monoclinic (P21/c) Hf0.5Zr0.5O2 with Sn on 12.5% of the cation sites, stress-free, one quasi-random Hf14Zr14Sn4O64 cell / r2SCAN+rVV10 / average Born effective charge of Sn: 4.56 e / average Born effective charge of Hf: 5.16 e / average Born effective charge of Zr: 5.23 e / average Born effective charge of O: -2.56 e
Sn-doped polar orthorhombic HfO2 (Pca2₁) with Sn on 6.25% of cation sites, (001) film, ε_xx = ε_yy = +2%, single SQS cell (Hf30Sn2O64) / r2SCAN+rVV10 / average Born effective charge of Sn: 4.48 e / average Born effective charge of Hf: 5.19 e / average Born effective charge of O: -2.57 e
Sn-doped monoclinic HfO2 (P21/c) with 6.25% of cation sites doped and uncompensated O vacancies on 1.56% of O sites, σ = 0, single SQS configuration, Hf30Sn2O63 / r2SCAN+rVV10 / average Born effective charge of Sn: 3.96 e / average Born effective charge of Hf: 5.15 e / average Born effective charge of O: -2.58 e